First-principles data

When the (11-20) surface of Mg2HgZnTe4 in P3m1 (9.0 Å film) is calculated with AM05, the electron affinity χ is 3.38 eV. When a trigonal Rb2KAt3(11-20) slab in P-3m1 (10.4 Å slab) is calculated with rev-vdW-DF2, the electron affinity χ is 2.56 eV. We ran AM05 on a tetragonal ordered Sr0.75Ca0.25S(110) slab in P4/mmm (14.7 Å slab) and found that its electron affinity χ is 1.63 eV. When a rhombohedral ordered Mg0.2Cd0.8S0.6Se0.4(11-20) slab in R3m (6.3 Å slab) is calculated with PBEsol, the electron affinity χ is 3.98 eV. When a sheet of monoclinic WMo2Se4Te2 in Cm (N = 2 layers) is calculated with N12-SX (remark: doubtful), the electron affinity χ is 4.32 eV. We ran mTASK on a (001) slab of triclinic KCl3 (potassium trichloride) in P-1 (22.8 Å slab) and found that its electron affinity χ is 4.01 eV. When neutral V_O (next to 1 Co and 2 Mn) in a sheet of Mn2CoO6 (supercell size: 27 atoms) is calculated with HSE06 (remark: not the ground state; doubtful: the cell's symmetry or starting geometry may have kept it from a lower structure), the electron affinity χ is 6.63 eV. When a (100) film of AgAlO2 (silver aluminum oxide) (with a thickness of about 11 Å) is calculated with HSE12+SOC, the electron affinity χ is 4.26 eV. When a sheet of monoclinic PdSnS4 in P2/m (layer count 1) is calculated with HSE12s (remark: doubtful: this k-mesh is coarse for a metal), the electron affinity χ is 5.32 eV. We ran optB88-vdW on a (110) slab of cubic Rb2SiF6 (rubidium fluorosilicate) in Fm-3m (11.9 Å slab) and found that its electron affinity χ is 1.19 eV. We ran HSE06 on a tetragonal Mg2AgAlSe4(100) slab in I-42m (5.9 Å slab) and found that its electron affinity χ is 4.15 eV. We ran SOGGA on a rhombohedral ordered Cd0.2Zn0.8Se0.8Te0.2(11-20) slab in R3m (8.2 Å slab) and found that its electron affinity χ is 3.88 eV. When a rhombohedral CsClF6(11-20) slab in R-3 (11.8 Å slab) is calculated with r2SCAN, the electron affinity χ is 4.59 eV. We ran LDA on a monoclinic SbAlTe3(010) slab in P2_1/m (6.1 Å slab) and found that its electron affinity χ is 4.64 eV. We ran HSE06 on an orthorhombic ordered Cd0.6Hg0.4S(010) slab in Imm2 (10.3 Å slab) and found that its electron affinity χ is 4.33 eV. When a tetragonal In2GeS(110) slab in I-42d (8.5 Å slab) is calculated with LDA, the electron affinity χ is 4.21 eV.